Calculated properties

compound & symmetry & system & theory & remark & result \\
\hline
YLaO$_{3}$ & R32, rhombohedral & Ba-on-Y substitution (Ba$_{\mathrm{Y}}$), substituted fraction x = 1/6 & PBEsol & doubtful: the moment doesn't fit the electron count, so bands are partly filled on this k-mesh & net spin magnetization integrated over the cell 0.811 μ_B; maximum site-projected spin moment 0.109 μ_B \\
SnSe$_{2}$O$_{6}$ & P2$_{1}$/c, monoclinic & N-on-O substitution (N$_{\mathrm{O}}$) (site 2 of 3), 8.33% N substitution & PBE & - & net spin magnetization integrated over the cell 1 μ_B; maximum site-projected spin moment 0.877 μ_B \\
MgNi4S8 & R-3m & Sn substituting for Ni (site 2 of 2), 1 in 8 & PBE & - & net spin magnetization integrated over the cell 3.043 μ_B; maximum site-projected spin moment 1.148 μ_B \\
Sn$_{2}$Na$_{6}$S$_{7}$ & C2/c, monoclinic & Nb-on-Sn substitution (Nb$_{\mathrm{Sn}}$), substituted fraction x = 1/4 & WC & - & net spin magnetization integrated over the cell 0.978 μ_B; maximum site-projected spin moment 0.415 μ_B \\
ordered LiTa$_{0.5}$Nb$_{0.5}$O$_{3}$ & R3, rhombohedral & neutral Ta vacancy defect (Vac$_{\mathrm{Ta}}$), 40 atoms/cell & r2SCAN & - & net spin magnetization integrated over the cell 5 μ_B; maximum site-projected spin moment 0.857 μ_B \\
gamma-AlLiO$_{2}$ & - & Zn-on-Li substitution (Zn$_{\mathrm{Li}}$), 12.5% Zn substitution & PBE & doubtful & net spin magnetization integrated over the cell 0.217 μ_B; maximum site-projected spin moment 0.021 μ_B \\
ordered Cd$_{0.25}$Zn$_{0.75}$S$_{0.875}$Se$_{0.125}$ & P3m1, trigonal & neutral Cd vacancy defect (Vac$_{\mathrm{Cd}}$) (next to 3 S and 1 Se), 48 atoms/cell & PBEsol & doubtful: the moment doesn't fit the electron count, so bands are partly filled on this k-mesh & net spin magnetization integrated over the cell 0.737 μ_B; maximum site-projected spin moment 0.062 μ_B \\
scheelite-type CaSeO$_{4}$ & - & neutral Se vacancy defect (Vac$_{\mathrm{Se}}$), 24 atoms/cell & r²SCAN+D3(BJ) & - & net spin magnetization integrated over the cell 2 μ_B; maximum site-projected spin moment 0.491 μ_B \\
Zn2HfSnO6 & R3 & Ag substituting for Zn (site 1 of 2), 25% Ag & r2SCAN & - & net spin magnetization integrated over the cell 1 μ_B; maximum site-projected spin moment 0.372 μ_B \\
ordered KTa$_{0.5}$Nb$_{0.5}$O$_{3}$ & Fm$\bar{3}$m, cubic & neutral O vacancy defect (Vac$_{\mathrm{O}}$), 30 atoms/cell & PBE & doubtful: the moment doesn't fit the electron count, so bands are partly filled on this k-mesh & net spin magnetization integrated over the cell 1.051 μ_B; maximum site-projected spin moment 0.278 μ_B \\
H$_{4}$AsF & P6$_{3}$mc, hexagonal & Se-on-F substitution (Se$_{\mathrm{F}}$), substituted fraction x = 1/6 & PBE & - & net spin magnetization integrated over the cell 1 μ_B \\
BeF2 & P6222 & Au substituting for Be, 1 in 9 & PBEsol & - & net spin magnetization integrated over the cell 1 μ_B; maximum site-projected spin moment 0.545 μ_B \\